Simulation summary

Ag3Hg in Amm2 / r2SCAN / modulus of rigidity 22 GPa / Young modulus 62 GPa
Cs2W2O7 in P2_12_12 / r2SCAN+U+rVV10 / modulus of rigidity 33 GPa / Young modulus 83 GPa
Ir2Ge3 in P63/mmc / r2SCAN / modulus of rigidity 57 GPa / Young modulus 154 GPa
Si2BC2P in Cmc2_1 / r2SCAN / modulus of rigidity 190 GPa / Young modulus 434 GPa